Computed values

formula  system  functional  remark  Zn 1s binding energy shift in the initial-state approximation, relative to the Zn mean in the pristine film [eV]  initial-state Zn 1s core-level binding energy shift relative to the same atom in the defect-free structure [eV]
low-density amorphous InGaZnO4 (5.24 g/cm³)  Zn atom (bonded to 4 O; to 5 O without the defect; 2.60 Å from the defect) at interstitial H (charge -1; as a hydroxyl; nearest metals In at 2.6 Å, Zn at 2.6 Å, Ga at 3.0 Å, Ga at 3.0 Å and Ga at 3.1 Å)  DFT (r2SCAN)  not checked against measurements; a learned potential made the glass; metals trap two of the electrons, and in HSE06 such forms are almost never as stable as charge +1; without the cell's charged background, about 0.2 eV higher per unit of positive charge; with the core hole its sign may differ  -0.16  0.29